We ran DFT-HSE06 on KTl2LuF6 in I4/m and found that its theoretical band gap is 5.35 eV.
When triclinic C18H22N4O8 in P-1 is calculated with DFT-HSE06, the theoretical band gap is 2.77 eV.
When tetragonal FeO6TiW in P4_2nm is calculated with DFT-HSE06, the theoretical band gap is 1.58 eV.
We ran DFT-HSE06 on monoclinic O7V3 in C2/c and found that its theoretical band gap is 2.20 eV.
When rhombohedral Cl6InKPb2 in R3 is calculated with DFT-HSE06, the theoretical band gap is 3.63 eV.
When triclinic FeIrLi3O5 in P-1 is calculated with DFT-HSE06, the theoretical band gap is 1.59 eV.
When YCu2AgP2 in P-3m1 is calculated with DFT-HSE06, the theoretical band gap is 0.00 eV.
When monoclinic Br6CuKSb in C2 is calculated with DFT-HSE06, the theoretical band gap is 1.37 eV.
We ran DFT-HSE06 on orthorhombic K2O6Si2Zn in C222_1 and found that its theoretical band gap is 5.90 eV.
When rhombohedral AuIrSe2 in R-3m is calculated with DFT-HSE06, the theoretical band gap is 1.53 eV.
We ran DFT-HSE06 on orthorhombic INbO2 in Pnma and found that its theoretical band gap is 1.67 eV.
We ran DFT-HSE06 on triclinic Ag2AuCl6Zn in P1 and found that its theoretical band gap is 1.70 eV.
We ran DFT-HSE06 on monoclinic FeH6U in C2/m and found that its theoretical band gap is 2.39 eV.
When monoclinic Ca2Cs3PaS6 in C2/m is calculated with DFT-HSE06, the theoretical band gap is 3.48 eV.
When monoclinic FGaO4S in C2/c is calculated with DFT-HSE06, the theoretical band gap is 6.25 eV.
When BiMgGa2O6 in C2/c is calculated with DFT-HSE06, the theoretical band gap is 0.81 eV.
We ran DFT-r2SCAN on tetragonal FeIr6Ti in P4/mmm and found that its theoretical band gap is 0.00 eV.
When trigonal Se2Y3 in P-3m1 is calculated with DFT-HSE06, the theoretical band gap is 0.00 eV.
We ran DFT-HSE06 on monoclinic S4Sc8Se3 in C2/m and found that its theoretical band gap is 0.00 eV.
When monoclinic Cs2GeSe4 in C2/m is calculated with DFT-HSE06, the theoretical band gap is 2.58 eV.
We ran DFT-r2SCAN on Gd5Ga3 in P4/ncc and found that its theoretical band gap is 0.00 eV.
When cubic IrSiV in F-43m is calculated with DFT-HSE06, the theoretical band gap is 1.15 eV.
When Sr2NiP2 in C2/m is calculated with DFT-r2SCAN, the theoretical band gap is 0.00 eV.
When Na2MnVSe4 in P2/m is calculated with DFT-HSE06, the theoretical band gap is 0.00 eV.